Computed values

amorphous TiO2 with 4.1 OH per nm², reaction OH* + Hacac → acac* + H2O (Hacac = acetylacetone (enol)), 1.46 nm² cell, gas at 10 Pa
functional: transition-state theory on HSE06-D3(BJ)//r2SCAN+rVV10
remark: r2SCAN+rVV10 missed its lab check on sticking probabilities; one patch of a glass that a learned potential made; with estimated vibrations
log10(net TOF / s⁻¹) at 150 °C, without competing reactions: 2.8
log10(net TOF / s⁻¹) at 250 °C, without competing reactions: 2.7
log10(net TOF / s⁻¹) at 350 °C, without competing reactions: 2.5
log10(net TOF / s⁻¹) at 450 °C, without competing reactions: 2.4

amorphous HfO2 with 6.7 OH per nm², reaction [C6H6N]* + HfCp2Me2 → Me* + [C6H6N]Hf(C5H5)2Me (HfCp2Me2 = bis(cyclopentadienyl)dimethylhafnium) at a full inhibitor layer of aniline (bound by aniline + OH* → C6H6N* + H2O; 4.2 per nm²), 1.19 nm² cell, gas at 10 Pa
functional: transition-state theory on optB88-vdW//r2SCAN+rVV10
remark: not checked against measurements; one patch of a glass that a learned potential made; with estimated vibrations
log10(net TOF / s⁻¹) at 150 °C, without competing reactions: -21.3
log10(net TOF / s⁻¹) at 250 °C, without competing reactions: -17.7
log10(net TOF / s⁻¹) at 350 °C, without competing reactions: -15.3

amorphous Al2O3 with 7.2 OH per nm², reaction Mo(cht)(CO)3 → Mo(cht)(CO)2* + CO (Mo(cht)(CO)3 = tricarbonyl(cycloheptatriene)molybdenum) at a full inhibitor layer of (dimethylamino)trimethylsilane (bound by SiMe3(NMe2) + H* → SiC3H9* + C2H7N; 2.7 per nm²), less one molecule per cell,, 1.11 nm² cell, gas at 10 Pa
functional: transition-state theory on r2SCAN+rVV10
remark: not checked against measurements; an unconfirmed saddle; one patch of a glass that a learned potential made; the slab has a lower form; with estimated vibrations
log10(net TOF / s⁻¹) at 150 °C, without competing reactions: -10.4
log10(net TOF / s⁻¹) at 250 °C, without competing reactions: -8.9
log10(net TOF / s⁻¹) at 350 °C, without competing reactions: -8.0

Mo(110) (clean surface), reaction [C4H9S]* + Ru(tmm)(CO)3 → [C4H9S]Ru(tmm)(CO)2* + CO (Ru(tmm)(CO)3 = tricarbonyl(trimethylenemethane)ruthenium) at a full inhibitor layer of butanethiol (bound by BuSH → C4H9S* + ½ H2; 5.9 per nm²), less one molecule per cell,, 1.54 nm² cell, gas at 10 Pa
functional: transition-state theory on r2SCAN+rVV10
remark: not checked against measurements; from a constrained structure, not a true saddle; the separated products may be too high; the top may be a constrained point on the way into the layer; with estimated vibrations
log10(net TOF / s⁻¹) at 150 °C, without competing reactions: -18.8
log10(net TOF / s⁻¹) at 250 °C, without competing reactions: -15.7
log10(net TOF / s⁻¹) at 350 °C, without competing reactions: -13.6